When beryllium and titanium co-doped GaN, rocksalt phase, at 16.7% and 16.7% of the cation sites, respectively (fully relaxed, single Ga₃₂Be₈Ti₈N₄₈ SQS) is calculated with PBEsol (remark: the same calculation in r2SCAN+rVV10 missed its lab check), the energy relative to the wurtzite phase is 581.0 meV per formula unit. We ran HSE06 on r2SCAN geometries on an O atom (bonded to 2 In and 2 Ga at 1.85 to 2.33 Å) in amorphous 3:1:1 indium-gallium-zinc oxide (quenched structure 8, no defects) (remark: such values missed their lab check; a learned potential made the glass) and found that its quadrupole coupling C_Q of ¹⁷O is 2.03 MHz. We ran r2SCAN on an O atom (bonded to 2 Hf at 1.90 to 1.97 Å with an angle of 132°; 2.3 Å from the defect's centre; 2.3 Å into the amorphous HfO2 from the electrode's outer plane) at a Ti vacancy (in the electrode's outer plane) in a stack of amorphous HfO₂ film with TiN(001) top and bottom electrodes (remark: one small model of the interface; the stack has a lower, rebuilt form) and found that its Bader charge of O (ground state) is -1.25 e and its gain of electrons on the atom with a core hole (in the bands within about 1 eV of the Fermi level) is 0.00. We ran r2SCAN-D4/SMD//B3LYP-D4 on the aqueous cleavage of the Si-Br bond of Si(SiH3)3-Br (a cluster model of silicon after a halogen's etch) by HO2⁻ (keeping its O-O bond) (explicit solvation by 3 further H2O, 1 mol dm⁻³ etchant, by an associative mechanism) (remark: this method missed its lab check; rough, as its top isn't a saddle) and found that its Gibbs energy barrier at 25 °C (largest rise from the reactants or any minimum reached first) is 19.8 kJ/mol and its log10 of the Eyring rate per bond in s⁻¹ (25 °C, 1 mol/L of etchant) is 9.3. We ran r2SCAN ΔSCF on r2SCAN+rVV10 geometries on an F atom (in C5HF6O2; bonded to C; F-C 1.32 Å; one of 2 alike) of reacted hexafluoroacetylacetone (enol) (split into C5HF6O2 (on Hf) and H (on O)) on fluorine-terminated m-HfO₂(001) with a bridging F density of 7.6 nm⁻² (at a coverage of 0.95/nm²) (remark: its lab check passed, but had no case like this; one of several forms of this termination; the surface is metastable, as it has a lower form; other products may be lower) and found that its core-level F 1s binding energy (from the vacuum level of the adsorbate-free surface, calibrated to one measured line) is 694.18 eV. We ran r2SCAN+rVV10 on the band of the antisymmetric Hf-O stretch of OH bonded to Hf (mixed with the bend of OH bonded to Hf; one mode per cell) at the reacting site before the step O-Hf(C5H5)(OH)2* + H2O → O-Hf(OH)3* + CpH (earlier: HfCp(NMe2)3 binds at O-H and loses NMe2 as HNMe2, then H2O replaces the grafted group's NMe2 with OH, releasing HNMe2 (twice)) on (101)-oriented alpha-cristobalite SiO₂ with 4.9 Q3 Si-OH surface sites per nm² (supercell cross-section 1.6 nm²) (remark: such values missed their lab check in r2SCAN+rVV10) and found that its harmonic wavenumber is 581 cm-1. We ran ωB97M-V//ωB97X-D3(BJ) on the gas-phase abstraction pathway from B(CH₃)₃ + Cl to B(CH₂)(CH₃)₂ + HCl and found that its Eckart tunneling factor at the highest transition state (100 °C) is 1, its Eckart tunneling factor at the highest transition state (200 °C) is 1, its Eckart tunneling factor at the highest transition state (300 °C) is 1 and its Eckart tunneling factor at the highest transition state (400 °C) is 1. We ran RPBE//rev-vdW-DF2 on the reaction AlH(N(CH3)2)* → AlH* + N(CH3)2* on Al/Cu-terminated θ-CuAl2(101) (remark: this method puts whole depositions too far uphill) and found that its reaction energy (each species adsorbed separately) is 0.12 eV. We ran r2SCAN-D4//ωB97X-D3(BJ) on the ligand redistribution WOF₄(g) + SiH(CH₃)₃(g) → WH(O)F₃(g) + SiF(CH₃)₃(g) (remark: not checked against measurements) and found that its reaction enthalpy at 298 K is -10.4 kJ/mol. When a Cd monovacancy paired with an In substitutional on Cd in sphalerite-type CdTe (charge -1, atom: Te with 1 In at 2.77 Å and 2 Cd at 2.83 Å, 2.6 Å from the defect) is calculated with PBEsol ΔSCF on r2SCAN geometries (remark: such values missed their lab check, which had only other elements), the core-level Te 3d binding-energy shift (relative to the perfect crystal) is -0.29 eV. We ran transition-state theory with Eckart tunneling on PBE0-D3(BJ)//ωB97X-D3(BJ) on the protolytic elimination of HF from SiF₄ + PH₃ to form PH₂SiF₃ in the gas phase (remark: the same calculation in ωB97M-V missed its lab check on rates) and found that its log10 of the rate constant in cm³ molecule⁻¹ s⁻¹ (100 °C, high-pressure limit) is -42.9, its log10 of the rate constant in cm³ molecule⁻¹ s⁻¹ (200 °C, high-pressure limit) is -36.6, its log10 of the rate constant in cm³ molecule⁻¹ s⁻¹ (300 °C, high-pressure limit) is -32.4 and its log10 of the rate constant in cm³ molecule⁻¹ s⁻¹ (400 °C, high-pressure limit) is -29.4. We ran RPBE on r2SCAN geometries on vacancy-assisted Re migration in cubic Al1 Sc1 (Pm3̄m, cubic) (starting from an Re_Sc–V_Sc pair, whose minimum-energy arrangement puts Re on the Al sublattice) (remark: not checked against measurements; activation energies built on it missed their lab check) and found that its migration barrier (in all three dimensions) is 1.91 eV and its top of the highest hop in which the guest moves (above the lowest guest-vacancy pair) is 1.92 eV. When an ordered monolayer of the phosphonic acid C12H27O3P (R-PO(OH)2 → RPO3H* + H*, R = dodecyl, H* on a surface anion) on clean rutile GeO₂ (110) surface (Γ = 2.8 molecules nm⁻², 1/cell) is calculated with optB88-vdW on rev-vdW-DF2 geometries (remark: this kind of calculation missed its lab check; sensitive to the slab's thickness; such changes were mostly too negative), the change in work function on coating (the step in the vacuum level, with no band bending) is -2.37 eV. When the gas-phase silylation Ni(tmeda)Cl2 + SiHCl3 → Ni(SiCl3)(tmeda)Cl + HCl (tmeda: tetramethylethylenediamine) is calculated with ωB97X-D3(BJ), the Ni-Cl distance (reacting bond in the first reactant) is 2.21 Å, the Ni-Cl Mayer bond order (reacting bond in the first reactant) is 0.83, the Hirshfeld charge on the Ni in the first reactant is 0.28 e, the H-Si distance (reacting bond in the second reactant) is 1.47 Å and the H-Si Mayer bond order (reacting bond in the second reactant) is 0.94. When Cl on O's site next to F on O's site in monoclinic ZrO2 (P21/c) (charge +1, spin 1/2, on the O site with 3 Zr at a mean 2.09 Å and the O site with 3 Zr at a mean 2.09 Å, about C1 symmetry) is calculated with HSE06, the net spin on all the Cl atoms is 0.02 electrons, the net spin on all the F atoms is 0.04 electrons, the net spin on all the O atoms is 0.24 electrons and the net spin on all the Zr atoms is 0.70 electrons. When a Zn atom (neighbours O at 1.92, 1.95, 2.15 and 2.44 Å; H at 1.65 Å; nearest metal In at 3.03 Å; 1.65 Å from the defect) at interstitial H (charge -1; as H on metal; nearest metals Zn at 1.6 Å, Ga at 1.7 Å, Ga at 3.2 Å, Ga at 3.5 Å and Zn at 3.6 Å) in amorphous 2:3:1 indium-gallium-zinc oxide is calculated with r2SCAN (remark: such values missed their lab check; a learned potential made the glass; usually not the lowest form at this charge; the sign means little, as η is near 1), the quadrupole coupling C_Q of ⁶⁷Zn is 26.5 MHz and the field-gradient asymmetry η is 0.94. We ran rev-vdW-DF2 on an ordered monolayer of the thiol C12H23F3S (R-SH → RS* + ½ H2, R = 12,12,12-trifluorododecyl) on (111) face of bare iridium (Γ = 4.49 molecules nm⁻², 2/cell) (remark: this kind of calculation missed its lab check; such tilts were far too large) and found that its mean tilt of the tails from the surface normal is 38 degrees. We ran r2SCAN on mode I cleavage on (110) in cubic Co1 Si1 (P2₁3, cubic) (B20-type structure, d = 0.39 Å across the cleaved interlayer, both faces ending in Si) (remark: not checked against measurements; r2SCAN probably overstates the clean faces' magnetism) and found that its relaxed work of separation (both faces together, in the 1×1 cell) is 4.15 J/m², its rigid work of separation (both faces together, unrelaxed) is 4.35 J/m², its peak traction (in rigid separation) is 39.0 GPa, its opening at the peak traction is 0.52 Å and its rigid work of separation per broken bond is 0.33 eV. When a C atom (bonded to 3 H and C; one of 6 alike) of intact adsorbed SiH2(NHtBu)2 on Ru(0001), with a full layer of H in fcc hollows (coverage 0.63 per nm²) is calculated with PBEsol ΔSCF on r2SCAN+rVV10 geometries (remark: not checked against measurements; at best metastable, as a reacted form is lower; the hole is probably overscreened in this small cell; a charge-transfer final state, so the main line may lie higher), the core-level C 1s binding-energy shift (relative to C bonded to 3 H and C in gaseous SiH2(NHtBu)2, after adding the adsorbate-free surface's work function) is -0.19 eV. When a shorted capacitor of wurtzite Al0.67Sc0.33N (0001) between Mo(110) electrodes (8 cation planes thick, ordered alloy with zigzag chains of the rarer cation, bcc Mo strained to fit the film, abrupt single-domain model, polarized from bottom to top, with one N vacancy in the layer of cation plane 4 from the bottom, one per 83 Å², neutral cell) is calculated with r2SCAN+rVV10 (remark: not checked against measurements), the distance from the emptied site to the nearest Sc (after relaxation) is 2.08 Å and the distance from the emptied site to the nearest Al (after relaxation) is 1.93 Å. When the ligand redistribution MoH(O)₂I(g) + SiH₄(g) → MoH₂(O)₂(g) + SiH₃I(g) is calculated with r2SCAN-D4//ωB97X-D3(BJ) (remark: not checked against measurements; the saddle lies below the separated products), the activation enthalpy at 298 K (from separated reactants, singlet path) is 76.9 kJ/mol. We ran DD-PBE0 on HSE06 geometries on a Sb substitutional on Sn paired with a N substitutional on O in rutile SnO₂ (charge +1, spin 1/2, about Cs symmetry, nucleus: Sb with 5 O at 1.98 to 2.01 Å and 1 N at 2.07 Å, part of the defect, 2.07 Å from the atom with the most spin) (remark: the isotropic part lacks core polarization) and found that its isotropic ¹²¹Sb hyperfine coupling a is -242 MHz and its axial ¹²¹Sb hyperfine coupling b (A∥ = a + 2b) is -9.36 MHz. We ran r2SCAN+rVV10 on Hf₀.₅Zr₀.₅O₂ with the monoclinic P21/c structure and dual cation substitution by La (6.25%) and Ta (6.25%) (coherent with the (001) plane of the polar phase at +2% biaxial strain, in its own most stable orientation, one SQS supercell (Hf₁₄Zr₁₄La₂Ta₂O₆₄)) and found that its effective coordination number of La is 6.6, its mean bond length of La is 2.355 Å, its effective coordination number of Hf is 6.5, its mean bond length of Hf is 2.124 Å, its effective coordination number of Zr is 6.6 and its mean bond length of Zr is 2.141 Å. When the rupture of the Si–N linkage of Si(NHSiH₃)F₂–NHSiH₃ (a molecular model of silicon nitride) by H₃PO₄ and H₃O⁺ acting together in water (3 extra explicit H2O, [preassociated etchant] = 1 M, associative mechanism) is calculated with ωB97M-V/C-PCM//B3LYP-D4 (remark: this method missed its lab check; the change with temperature is unreliable; ωB97M-V's Si-N barriers are far below those from measured etch rates), the log10 of the Eyring rate per bond in s⁻¹ (80 °C, 1 mol/L of preassociated etchant) is 3.6 and the log10 of the Eyring rate per bond in s⁻¹ (160 °C, 1 mol/L of preassociated etchant) is 3.5.